Simulation summary

PtPdGe (platinum palladium germanide) (P-62m, hexagonal) was studied in MS2, where its DOS near EF (about ±0.4 eV) equals 0.203 states/eV per atom. ZrTa5C6 (P-3m1) was studied in vdW-DF-cx (remark: doubtful: it includes the strain energy of another functional's geometry), where its formation energy from the elements equals -0.8 eV atom⁻¹. the (0001) t-tellurium surface (17.9 Å thick layer) was studied in MACE-MPA-0 (machine-learned potential) (remark: doubtful), where its surface energy equals 0.3 J/m^2. Within DFT (PBEsol), a V_{C} (q = 0) center (next to 6 Ta) in HfTa2C3 (hafnium tantalum carbide) (P-3m1, trigonal) (relative to the pure elements, supercell of 24 atoms) is found to have a ΔEf of 0.7 eV. A N_{C} center (next to 3 Si and 1 Sn) in GeSi2C2Sn (P3m1, trigonal) (on 1 of 8 sublattice sites) was studied in DFT-LDA (remark: doubtful: it includes the strain energy of another functional's geometry), where its substitutional energy equals -1.1 eV. Within DFT (PBEsol), a (001) slab of Pd (palladium) (Fm-3m, cubic) (5.8 Å thick layer) is found to have a surface energy of 1.9 J/m^2. When Pd (fcc, Fm-3m) is measured, the mean surface energy is 2.1 J/m². An isolated sheet of InTe (indium monotelluride) (R3m, rhombohedral) (2 monolayers) was studied in r2SCAN+D3(BJ), where its electron affinity χ equals 4.0 eV. Sc2InGaO6 (R3) was studied in mBJ, where its calculated bandgap equals 4.9 eV.